Calculated properties

When rhombohedral Au$_{3}$LiNa$_{2}$C$_{6}$ (space group R32) is calculated with HISS, the m$_{e}$* is 0.32 m₀. We ran DFT (LDA) on tetragonal Al$_{2}$GaP$_{2}$As (space group I$\bar{4}$m2) (remark: doubtful) and found that its m$_{e}$* is 0.33 m₀. We ran OFR2 on trigonal PtSnS$_{4}$ (space group P$\bar{3}$m1) and found that its m$_{e}$* is 0.46 m₀. We ran DFT-r2SCAN on tetragonal CuLi$_{3}$Cl$_{4}$ (space group I$\bar{4}$2m) and found that its m$_{e}$* is 0.46 m₀. We ran DFT-r2SCAN on trigonal Al$_{3}$Sc$_{2}$GaN$_{6}$ (space group P3m1) and found that its m$_{e}$* is 0.51 m₀. When rhombohedral Zn$_{3}$Hg$_{2}$S$_{5}$ (space group R3m) is calculated with MS0, the m$_{e}$* is 0.12 m₀. We ran DFT-PBEsol on In2Ga2S2TeSe (space group Pm) (remark: doubtful) and found that its m$_{e}$* is 0.30 m₀. When monoclinic Ca$_{4}$Sr$_{2}$P$_{3}$At$_{3}$ (space group C2/m) is calculated with TASK (remark: doubtful), the m$_{e}$* is 0.51 m₀. When trigonal Ge$_{2}$S$_{3}$Se (space group P$\bar{3}$m1) is calculated with DFT-r2SCAN, the m$_{e}$* is 0.38 m₀. We ran MGGAC on trigonal W$_{2}$InScO$_{8}$ (space group P$\bar{3}$m1) (remark: doubtful) and found that its m$_{e}$* is 1.30 m₀. We ran vdW-DF-C09 on tetragonal SnZnCs$_{2}$Te$_{4}$ (space group I$\bar{4}$2m) and found that its m$_{e}$* is 0.32 m₀. We ran DFT-HSE06 on rhombohedral Pb$_{5}$SSe$_{3}$Te (space group R3m) (remark: doubtful) and found that its m$_{e}$* is 0.15 m₀. We ran DFT-PBEsol on rhombohedral CdPb$_{4}$STe$_{4}$ (space group R3m) and found that its m$_{e}$* is 0.16 m₀. When AgCaAsO4 (space group I-4) is calculated with DFT-PBEsol, the m$_{e}$* is 0.46 m₀. When orthorhombic In$_{2}$SeBr$_{2}$Cl$_{2}$ (space group Fmmm) is calculated with DFT-r2SCAN (remark: doubtful), the m$_{e}$* is 0.70 m₀. We ran DFT-PBEsol on rhombohedral KGeH$_{3}$ (space group R3m) (remark: doubtful) and found that its m$_{e}$* is 0.59 m₀.